Computed values

When BiK2O8PW [Ibca] is calculated with r2SCAN, the elastic constant (C11) is 109 GPa, the elastic constant (C12) is 37.9 GPa, the elastic constant (C13) is 22.5 GPa, the elastic constant (C22) is 117 GPa, the elastic constant (C23) is 27.2 GPa and the elastic constant (C33) is 86.6 GPa.
We ran r2SCAN on Cl3Nd5O10Te2 [C2/m] and found that its elastic constant (C46) is -5.1 GPa.
When YRuRhGa2 [I-4m2] is calculated with r2SCAN, the elastic constant (C11) is 201 GPa, the elastic constant (C12) is 91.3 GPa, the elastic constant (C13) is 98.2 GPa, the elastic constant (C33) is 176 GPa, the elastic constant (C44) is 18.3 GPa and the elastic constant (C66) is 69.8 GPa.
When SrTiRh intermetallic [P4/nmm] is calculated with r2SCAN, the elastic constant (C11) is 67.3 GPa, the elastic constant (C12) is 58.0 GPa, the elastic constant (C13) is 21.2 GPa, the elastic constant (C33) is 17.8 GPa, the elastic constant (C44) is 16.6 GPa and the elastic constant (C66) is 26.7 GPa.